DFT results

According to r2SCAN, Ni at the coincidence interface of Rh(111) with bcc Ta(110) (most stable site, one solute atom per 0.75 nm², matched at 6:5 surface cells, rotated by 19.5°, Ta strained by -0.4% and -2.4%) (remark: an idealized interface, with no sites tried inside the Ta) has a r$_{min}$(Ni–Rh) measured from the solute of 2.62 Å, a net Bader charge of the Ni solute of 0.25 e, a Hirshfeld-partitioned magnetic moment of solute Ni of 0.82 Bohr magnetons and an atomic volume of the Ni solute (Voronoi) of 13.5 Å^3.